Simulation summary

1. an O vacancy with added 2 H near the interface of amorphous SiO2 on amorphous InGaZnO4 (model 2), 0.5 Å into the amorphous SiO2 from interface 2: HSE06 (remark: one site in one model; includes a wider rearrangement of the stack; the passivant doesn't stay bonded at the defect; binding against interstitial H probably comes from the glass's unlike sites, not an attraction; not checked against measurements) binding energy of 2 H atoms relative to separate interstitials 5.0 Å into amorphous SiO2 (positive if bound), Fermi level in the middle of the amorphous InGaZnO4 band gap 0.91 eV